Computed values

Y-doped zinc-blende Al$_{0.75}$Sc$_{0.25}$N (2.08% of cations replaced), fully relaxed Al$_{35}$Sc$_{12}$YN$_{48}$ supercell, one special quasi-random structure / HSE06 on r2SCAN+rVV10 geometries (remark: not checked against measurements) / valence-band maximum relative to that of the wurtzite phase, aligned at the anions 0.01 eV / conduction band minimum relative to that of the wurtzite phase, anion-aligned -0.75 eV
AlN:Zn,W (6.25 and 2.08 cat%, respectively), layered hexagonal structure with the layers fixed flat, fully relaxed Al$_{44}$Zn$_3$WN$_{48}$ supercell, one special quasi-random structure / HSE06 on r2SCAN+rVV10 geometries (remark: not checked against measurements) / valence-band maximum relative to that of the wurtzite phase, aligned at the anions 0.75 eV / conduction band minimum relative to that of the wurtzite phase, anion-aligned 0.07 eV
layered hexagonal (held flat) Al0.75Sc0.25N with Mg on 2.08% of the cation sites and O on 2.08% of the anion sites, stress-free, one quasi-random Al35Sc12MgN47O cell / HSE06 on r2SCAN+rVV10 geometries (remark: not checked against measurements) / valence-band maximum relative to that of the wurtzite phase, aligned at the anions 1.24 eV / conduction band minimum relative to that of the wurtzite phase, anion-aligned -0.40 eV
Y-doped zinc-blende Al$_{0.67}$Sc$_{0.33}$N (2.08% of cations replaced), fully relaxed Al$_{31}$Sc$_{16}$YN$_{48}$ supercell, one special quasi-random structure / HSE06 on r2SCAN+rVV10 geometries (remark: not checked against measurements) / valence-band maximum relative to that of the wurtzite phase, aligned at the anions -0.05 eV / conduction band minimum relative to that of the wurtzite phase, anion-aligned -0.70 eV